DFT results

compound; case; theory; remark; oxygen-17 quadrupolar coupling C_Q [MHz]
low-density non-crystalline InGaZnO4 (mass density 5.53 g/cm³); "O atom (bonded to 1 Ga and 2 Zn; 1.88 Å from the defect) at an O vacancy holding two H (charge +2; as one H on metal and a hydroxyl; the missing O was bonded to 4 In; nearest metals In at 2.3 Å, In at 2.3 Å, In at 2.3 Å, In at 2.6 Å and Ga at 3.6 Å)"; HSE06 on r²SCAN geometries; "such values missed their lab check; a learned potential made the glass; the sign means little, as η is near 1"; -3.07